Mg2Ag3In [P-3m1], (10-10) surface, 12.2 Å film by vdW-DF-cx -> density of states within about 0.2 eV of the Fermi level 0.295 states/eV per atom
ZrV2MgO6 [R3, No. 146], Sn_{V} (site 1 of 2), 1 of 8 replaced by DFT (PBEsol) -> calculated gap between filled and empty levels 0.000 eV
Hf5S5Se3Te2 [Cm, No. 8], free-standing 2D crystal, number of layers: 1 by HSE06+D3 -> electron affinity 4.65 eV
Au5LuY2 [Amm2, No. 38] by DFT (PBEsol) -> volume 21.1 Å³ per atom
Rh6Ca2B [Fm-3m, No. 225], (111) facet, 4.7 Å thick layer by DFT (LDA) (remark: doubtful: it includes the strain energy of another functional's geometry) -> surface energy 1.78 J/m²
SnInNi6Sc8 [P2/m, No. 10] by MACE-MPA-0 (machine-learned potential) -> bulk modulus 88 GPa
ordered WSe0.5Te1.5, Cl_{Te} (site 1 of 3) in a sheet, 1 of 18 replaced by DFT (LDA) -> calculated widest gap near the Fermi level 0.961 eV, calculated gap between filled and empty levels 0.000 eV
Pt4HfS4Se6 [C2/m, No. 12], V_{S}^{0} (next to 2 Hf and 1 Pt), supercell of 30 atoms by PBE0-1/3 -> calculated widest gap near the Fermi level 1.839 eV, calculated gap between filled and empty levels 1.839 eV
YLaSeS [R3m, No. 160], Hf_{Y}, 1 of 7 replaced by DFT (PBEsol) -> substitution energy 1.88 eV
HfAuAl [F-43m], neutral Hf-on-Al antisite, 48-atom cell, from the pure elements by DFT (PBEsol) -> formation energy 2.95 eV
Zn2Cu5Au [Pbam, No. 55], V_{Cu}^{0} (site 2 of 3), supercell of 32 atoms by DFT (r2SCAN) -> mean outward shift of the defect site's first shell of neighbours -0.021 Å, largest shift of a host atom 0.129 Å
WSrO4 [C2/c, No. 15], Sn_{W}, 1 of 4 replaced by r2SCAN+rVV10 -> net spin moment of the cell 2 μB, largest spin moment on one atom 0.783 μB